First-principles data

When a neutral Nb monovacancy (site 1 of 3) in Hf2N6Nb3Ta (space group P3m1, No. 156) (48 atoms per supercell) is calculated with DFT (PBEsol), the density of states within about 0.4 eV of the Fermi level is 0.295 states/eV per atom.
When the (1 1 0) surface plane of CuMo (space group P4/mmm, No. 123) (7.2 Å thick film) is calculated with r2SCAN+rVV10, the density of states within about 0.2 eV of the Fermi level is 0.833 states/eV per atom.
When a neutral Rh monovacancy in Ca2Ge4Pd3Rh (space group P-4m2, No. 115) (40 atoms per supercell) is calculated with DFT (PBEsol), the density of states within about 0.4 eV of the Fermi level is 0.464 states/eV per atom.
When IrV7 (space group I4/mmm, No. 139) is calculated with GAM, the density of states within about 0.4 eV of the Fermi level is 1.036 states/eV per atom.